{"formula": "AlN with 5% GaN, doped with 10^15.6 cm⁻³ Mg, grown at 1100 °C with anion share 1", "xc": "HSE (33% exact exchange)", "acceptor level measured from the valence-band edge [eV]": 0.886}